Computed values

* InGaAsSb (R3m), (11-20)-oriented surface, 4.4 Å thick: DFT-r2SCAN ionization potential 5.27 eV
* GeCrTe3, freestanding sheet: DFT-PBEsol ionization potential 4.87 eV
* InAlSb2 (R3m), (11-20)-oriented surface, 6.8 Å thick: DFT (LDA) ionization potential 4.87 eV
* GeSiO4 (P2_1/c), (001)-oriented surface, 9.4 Å thick: DFT-PBEsol ionization potential 7.03 eV